DFT results

Crystal & Symmetry & Case & Method & Remark & Formation enthalpy [eV] \\
\hline
Ga6InAs6Sb & Cm & neutral Ga vacancy (VGa) (site 3 of 6), supercell size: 42 atoms, reference: pure elements & PET-OMat-S (machine-learned potential) & - & 2.99 \\
LiAgPb2Cl6 (lithium silver lead chloride) & R3 & neutral Cl vacancy (VCl) (site 1 of 2), supercell size: 40 atoms, reference: pure elements & AM05 & doubtful: it includes the strain energy of another functional's geometry & 3.20 \\
In5As3Sb2 & C2/m & neutral H interstitial (H_{i}), supercell size: 30 atoms, reference: pure elements & LDA & doubtful: it includes the strain energy of another functional's geometry & 0.01 \\
CoNiW2P4 (cobalt nickel tungsten phosphide) & P-3m1 & neutral W vacancy (VW), supercell size: 32 atoms, reference: pure elements & SevenNet-l3i5 (machine-learned potential) & - & 1.87 \\
Ba3TiFe2O9 (barium titanium iron oxide) & P-3m1 & neutral Li interstitial (Li_{i}), supercell size: 30 atoms, reference: pure elements & SCAN+rVV10 & doubtful: it includes the strain energy of another functional's geometry & -1.28 \\
KCuH2 (potassium copper hydride) & C2/m & neutral H vacancy (VH) (site 1 of 2), supercell size: 32 atoms, reference: pure elements & rMS-RPBEl & doubtful: it includes the strain energy of another functional's geometry & 1.22 \\
Na-Mn-Bi compound NaMnBi & P4/nmm & neutral Mn self-interstitial (Mn_{i}), supercell size: 24 atoms, reference: pure elements & r2SCAN & doubtful: it includes the strain energy of another functional's geometry & 2.59 \\
InGa2Te4 (indium gallium telluride) & I-4 & neutral Ga vacancy (VGa), supercell size: 35 atoms, reference: pure elements & r2SCAN & doubtful: this method may have relaxed the cell to another structure than the given one & -0.93 \\
Ca2HfZrSb4 (calcium hafnium zirconium antimonide) & P2/m & neutral Zr-on-Hf antisite defect (ZrHf), supercell size: 32 atoms, reference: pure elements & PBEsol & - & -0.32 \\
Co2Ga2Sn & P-3m1 & neutral Co vacancy, 30-atom cell, from the pure elements & HSE06 & doubtful: it includes the strain energy of another functional's geometry & -0.55 \\
Y4GeBi2Te & P2/m & neutral Bi-on-Te antisite defect (BiTe), supercell size: 32 atoms, reference: pure elements & PBEsol & - & 1.37 \\
Hf-Zr-Al compound HfZrAl4 & F-43m & neutral Zr vacancy (VZr), supercell size: 24 atoms, reference: pure elements & r2SCAN & - & 3.26 \\
Mg3Sc6O & R-3m & neutral Mg-on-Sc antisite (site 1 of 2), 40-atom cell, from the pure elements & r2SCAN & - & 0.49 \\
YTaCo4B4 (yttrium tantalum cobalt boride) & P4/mmm & neutral Co vacancy (VCo), supercell size: 40 atoms, reference: pure elements & OFR2 & doubtful: it includes the strain energy of another functional's geometry & 2.87 \\
lithium chloride & F-43m & neutral Li vacancy (VLi), Cl-rich environment, 54 atoms per supercell & PET-OMat-S (machine-learned potential) & - & -0.17 \\
Sr5Ge2Si & I4/mcm & neutral Ge vacancy (VGe), supercell size: 32 atoms, reference: pure elements & PBEsol & - & 1.82 \\
Au-Ag-In-Sn compound Au2Ag7InSn2 & Amm2 & neutral Ag vacancy (VAg) (next to 8 Ag and 4 Au), supercell size: 36 atoms, reference: pure elements & vdW-DF & doubtful: it includes the strain energy of another functional's geometry & 0.47 \\
ZrTiSiGe & Pm & neutral Zr-on-Ti antisite (7-fold site), 32-atom cell, from the pure elements & BEEF-vdW & doubtful: it includes the strain energy of another functional's geometry & -0.35 \\
Rh2Sr2GeSi & P4mm & neutral Si self-interstitial (Si_{i}), supercell size: 24 atoms, reference: pure elements & optB88-vdW & doubtful: it includes the strain energy of another functional's geometry & -0.19 \\
Sr4MgZn3 & Pmm2 & neutral Zn vacancy (7-fold site), 32-atom cell, from the pure elements & vdW-DF2 & doubtful: it includes the strain energy of another functional's geometry & 1.13 \\
Ru-Ni-Cu compound Ru2NiCu & P4/mmm & neutral Cu-on-Ru antisite defect (CuRu), supercell size: 36 atoms, reference: pure elements & r2SCAN & - & -0.47 \\
SnMoSe4 & Cm & neutral Se vacancy (next to 2 Mo and 1 Sn), 36-atom cell, from the pure elements & r2SCAN+rVV10 & - & 1.50 \\
Ge3Si2C3 & Fmm2 & neutral Si vacancy (VSi), supercell size: 64 atoms, reference: pure elements & optB86b-vdW & doubtful: it includes the strain energy of another functional's geometry & 2.09 \\
Sc3Hf4Zr4 & P-1 & neutral Hf vacancy (next to 2 Hf, 5 Sc and 5 Zr), 44-atom cell, from the pure elements & SG4 & doubtful: it includes the strain energy of another functional's geometry & 2.11 \\
Sr2YRh4Sb3 (strontium yttrium rhodium antimonide) & P-4m2 & neutral Sb vacancy (VSb) (5-fold site), supercell size: 30 atoms, reference: pure elements & optB88-vdW & doubtful: it includes the strain energy of another functional's geometry & 3.07 \\
In2ZnSSe3 & P1 & neutral Se-on-S antisite defect (SeS), supercell size: 35 atoms, reference: pure elements & r2SCAN & - & 0.14 \\
Au12AgIn3 & Amm2 & neutral Au vacancy (site 2 of 6), 32-atom cell, from the pure elements & HSE06 & doubtful: it includes the strain energy of another functional's geometry & 0.47 \\
Pd-Au-In compound Pd6Au5In & Immm & neutral Pd vacancy (VPd) (next to 6 Au, 2 In and 4 Pd), supercell size: 36 atoms, reference: pure elements & r2SCAN+SOC & doubtful: it includes the strain energy of another functional's geometry & 0.96 \\
Sc-Pt-Pd-Zn compound ScPtPdZn & I-4m2 & neutral Pd-on-Sc antisite defect (PdSc), supercell size: 32 atoms, reference: pure elements & r2SCAN & - & 1.64 \\
AlGa5N2As4 & P3m1 & neutral Ga-on-As antisite defect (GaAs) (site 3 of 4), supercell size: 48 atoms, reference: pure elements & r2SCAN-L & doubtful: it includes the strain energy of another functional's geometry & 1.27 \\
beta-manganese(IV) oxide & - & neutral O self-interstitial (O_{i}), Mn-rich environment, 24 atoms per supercell & r2SCAN+rVV10 & doubtful: it includes the strain energy of another functional's geometry & 9.03 \\
ZrSc3N4 (zirconium scandium nitride) & Pm-3m & neutral Sc vacancy (VSc), supercell size: 32 atoms, reference: pure elements & SevenNet-l3i5 (machine-learned potential) & - & 5.23 \\